DFT results

clean Ru(0001), reaction Ru(chd)(CO)3 → Ru(chd)(CO)2* + CO* (Ru(chd)(CO)3 = tricarbonyl(1,3-cyclohexadiene)ruthenium) at a full inhibitor layer of (dimethylamino)trimethylsilane (bound by SiMe3(NMe2) → SiC5H14N* + ½ H2; 1.9 per nm²), 1.57 nm² supercell, gas pressure 10 Pa by transition-state theory on r2SCAN+rVV10 (remark: not checked against measurements; from a constrained structure, not a true saddle; may include the layer's own decomposition; the inhibitors move aside, over an unknown barrier; the rate leaves out the wait in a deeper state, so may be far too fast; the top may be a constrained point on the way into the layer; with estimated vibrations) → log10(net TOF / s⁻¹) at 150 °C, without competing reactions 4.2
amorphous InGaZnO4 with 6.9 OH per 100 Å² of surface, reaction Ru(dmbd)(CO)3 → RuC9H10O3* (in which its C bonds to the surface's O; Ru(dmbd)(CO)3 = tricarbonyl(2,3-dimethylbutadiene)ruthenium), 1.16 nm² surface unit cell by HSE06-D3(BJ)//r2SCAN+rVV10 (remark: not checked against measurements; one patch of a glass that a learned potential made; the slab has a lower form) → reaction energy to the adsorbed products, relative to the separated reactants -0.70 eV
bare TiN(100), reaction C4H7O* + H2O → butanal + OH* at a full inhibitor layer of butanal (bound by butanal → C4H7O* + ½ H2; 5.6 per nm²), 1.78 nm² cell by r2SCAN+rVV10 (remark: this method missed its lab check on layers' densities and losses; other bonds change too) → reaction energy to the adsorbed products, relative to the separated reactants -1.34 eV, reaction energy including product desorption, relative to the separated reactants 0.07 eV, ΔE_des (gaseous product) 1.40 eV
uncovered cubic TaN(100) in a distorted form, reaction Si(nPr)(OMe)3 → C6H15O3Si* + H* (by C-H scission, with the H going to the surface's N; Si(nPr)(OMe)3 = trimethoxy(propyl)silane), 1.54 nm² supercell, gas pressure 10 Pa by transition-state theory on r2SCAN+rVV10 (remark: this method missed its lab check on sticking probabilities; a structure isn't fully relaxed; the ideal slab's distortion is peculiar to this cell; the product can fall back, so it assumes a further step that takes 1 s; with estimated vibrations) → log10(net TOF / s⁻¹) at 150 °C, without competing reactions -6.5, log10(net TOF / s⁻¹) at 250 °C, without competing reactions -5.5, log10(net TOF / s⁻¹) at 350 °C, without competing reactions -4.9, log10(net TOF / s⁻¹) at 450 °C, without competing reactions -4.5
clean W(110), reaction Mo(NMe2)4 → C8H23MoN4* + H* (by C-H scission; Mo(NMe2)4 = tetrakis(dimethylamido)molybdenum) at a full inhibitor layer of aniline (bound by aniline → C6H6N* + ½ H2; 2.7 per nm²), less one molecule per cell,, 1.48 nm² surface unit cell by rev-vdW-DF2//r2SCAN+rVV10 (remark: not checked against measurements; an unconfirmed saddle) → ΔETS (vs. separated reactants) -0.19 eV, transition-state destabilization by the inhibitor (positive if raised), inhibited minus uninhibited surface at their respective best sites 3.63 eV
amorphous Si3N4 with surface densities of 4.3 NH2 and 4.3 NH per nm², reaction N-H* + Ru(tmm)(CO)3 → N-Ru(CO)3(tmm·H)* (Ru(tmm)(CO)3 = tricarbonyl(trimethylenemethane)ruthenium) at a full inhibitor layer of pinacolborane (bound by HBpin + H* → BC6H12O2* + H2; 1.7 per nm²), less one molecule per cell,, 1.16 nm² supercell, gas pressure 10 Pa by transition-state theory on optB88-vdW//r2SCAN+rVV10 (remark: not checked against measurements; its edge-sharing tetrahedra may be unusually reactive; one patch of a glass that a learned potential made; the product can fall back, so it assumes a further step that takes 1 s; the slab has a lower form; with estimated vibrations) → log10(net TOF / s⁻¹) at 150 °C, without competing reactions -9.1, log10(net TOF / s⁻¹) at 250 °C, without competing reactions -9.9, log10(net TOF / s⁻¹) at 350 °C, without competing reactions -10.5
amorphous SiO2 with 4.1 OH per 100 Å² of surface, bis(1-dimethylamino-2-propoxo)copper adsorbed on a full inhibitor layer of (dimethylamino)trimethylsilane (bound by SiMe3(NMe2) + H* → SiC3H9* + C2H7N; 2.8 per nm²), 1.45 nm² supercell, gas pressure 10 Pa by transition-state theory on HSE06-D3(BJ)//r2SCAN+rVV10 (remark: not checked against measurements; crowded by its periodic images; one patch of a glass that a learned potential made; the slab has a lower form; with estimated vibrations) → log10 of the equilibrium fractional coverage by the intact molecule at 250 °C, ignoring reactions -8.7
amorphous HfO2 with 6.7 OH per 100 Å² of surface, HfCl4 adsorbed on a full inhibitor layer of butanoic acid (bound by nPrCOOH + OH* → C4H7O2* + H2O; 5.0 per nm²), 1.19 nm² surface unit cell by optB88-vdW//r2SCAN+rVV10 (remark: not checked against measurements; one patch of a glass that a learned potential made) → molecular adsorption energy (negative if bound) -0.63 eV
disordered RuO2 layer on Ru(0001), with 3.8 OH per nm² (a model of ruthenium's native oxide), carrying the product of O-H* + RuO4 → O-RuO3(OH)*, reaction RuO3(OH)* + H2 → RuHO2(OH)2*, 1.57 nm² surface unit cell by r2SCAN+rVV10 (remark: one patch of a glass that a learned potential made; the reference surface relaxed to a lower form; the surface rearranged as it relaxed) → dTS(H–O) of the bond formed in the reaction 1.29 Å, dTS(Ru–H) of the bond formed in the reaction 1.86 Å, transition-state distance of the cleaved H-H bond 0.93 Å, lower limit of the transition-state imaginary frequency 1275 cm-1
clean Mo(110), Mo(CO)6 adsorbed on a full inhibitor layer of iodoethane (bound by EtI → C2H5* + I*; 2.6 per nm²), 1.54 nm² surface unit cell by transition-state theory on r2SCAN+rVV10 (remark: not checked against measurements; it binds more strongly between the inhibitors; the inhibitors move aside, over an unknown barrier; with estimated vibrations) → lg(k_des/s⁻¹), molecular desorption, T = 150 °C 12.6
NH2/NH3-terminated AlN(0001) (75%/25% of top-layer Al sites) after N-H* + MoO2Br2 → N-MoO2Br* + HBr, H2 adsorbed, 1.00 nm² surface unit cell by r2SCAN+rVV10 (remark: not checked against measurements; the polar slab has an unscreened field; the precursor's own reaction is doubtful) → molecular adsorption energy (negative if bound) -0.08 eV
clean Cu(111), reaction C2H5S* → C2H5* + S* at a full inhibitor layer of diethyl disulfide (bound by Et2S2 → 2 C2H5S*; 2.7 per nm²), 1.48 nm² surface unit cell by transition-state theory on r2SCAN+rVV10 (remark: this method missed its lab check on layers' densities and losses; the product can fall back, so it assumes a further step that takes 1 s; the products may lie far above their lowest places; with estimated vibrations) → log10(net TOF / s⁻¹) at 150 °C, without competing reactions -2.6, log10(net TOF / s⁻¹) at 250 °C, without competing reactions -2.2, log10(net TOF / s⁻¹) at 350 °C, without competing reactions -1.9, log10(net TOF / s⁻¹) at 450 °C, without competing reactions -1.7
Si(100)-(2×1), with one H on each dimer atom, carrying the product of MoOCl4 → MoOCl3* + Cl* (opening one of the surface's Si-Si bonds), reaction MoCl3(μ-O)* + H2 → MoHCl2(μ-O)* + HCl, 1.18 nm² surface unit cell by rev-vdW-DF2//r2SCAN+rVV10 (remark: not checked against measurements; other bonds change too; the precursor's own reaction is doubtful) → reaction energy to the adsorbed products, relative to the separated reactants 0.64 eV, ΔE_des (gaseous product) 0.31 eV
bare C54-TiSi2(001), H2O adsorbed on a full inhibitor layer of trimethoxy(propyl)silane (bound by Si(nPr)(OMe)3 → SiC5H13O2* + CH3O*; 1.3 per nm²), 1.57 nm² cell by r2SCAN+rVV10 (remark: this method missed its lab check on layers' densities and losses; the slab has a lower form) → molecular adsorption energy (negative if bound) -0.91 eV
bare (100) face of TiC, MoOCl4 adsorbed, 1.21 nm² surface unit cell by transition-state theory on rev-vdW-DF2//r2SCAN+rVV10 (remark: not checked against measurements) → Arrhenius activation energy for molecular desorption (250 °C) 3.42 eV, lg(k_des/s⁻¹), molecular desorption, T = 150 °C -22.0, lg(k_des/s⁻¹), molecular desorption, T = 250 °C -14.2, lg(k_des/s⁻¹), molecular desorption, T = 350 °C -8.9, lg(k_des/s⁻¹), molecular desorption, T = 450 °C -5.1
bare Co(0001), reaction Ru(tmm)(CO)3 → Ru(tmm)(CO)2* + CO* (Ru(tmm)(CO)3 = tricarbonyl(trimethylenemethane)ruthenium) at a full inhibitor layer of butylphosphonic acid (bound by BuPO3H2 → PC4H10O3* + ½ H2; 5.4 per nm²), 1.47 nm² cell by rev-vdW-DF2//r2SCAN+rVV10 (remark: not checked against measurements; a surface atom is drawn up, over an unknown barrier; from a constrained structure, not a true saddle) → ΔETS (vs. separated reactants) 4.35 eV, barrier height measured from the adsorbed state 4.63 eV, transition-state destabilization by the inhibitor (positive if raised), inhibited minus uninhibited surface at their respective best sites 6.75 eV